## W (No. 229), ordered alloy formed by replacing 1 out of every 16 W atoms with Rh, neutral W15Rh cell of symmetry Pm-3m
DFT (PBEsol) results
average lattice parameter a referred to the host unit cell: 3.147 angstrom

## Ru (P63/mmc), ordered alloy with Si on 1 of 16 Ru sites, neutral Ru15Si cell of symmetry P-6m2
DFT (PBEsol) results
average lattice parameter a referred to the host unit cell: 2.689 angstrom
average c-axis length normalized to the host unit cell: 4.239 angstrom

## Mo (No. 229), ordered alloy formed by replacing 1 out of every 16 Mo atoms with In, neutral Mo15In cell of symmetry Pm-3m
r2SCAN meta-GGA results
average lattice parameter a referred to the host unit cell: 3.169 angstrom

## InP (No. 216), ordered alloy formed by replacing 1 out of every 8 In atoms with Cd, neutral In7CdP8 cell of symmetry F-43m
RPBE results
average lattice parameter a referred to the host unit cell: 6.013 angstrom